Q: What does r2SCAN meta-GGA give for tetragonal LaCdIn₂Al₄ (#123)?
A: The a is 4.794 Å, the lattice constant c is 8.083 Å, the crystallographic density D_x is 5.264 g/cm³, the average nearest-neighbor distance ⟨d_NN⟩ is 2.837 Å, the minimum distance from La to its nearest neighbors is 3.595 Å and the distance from La to its farthest first-shell neighbor is 4.042 Å.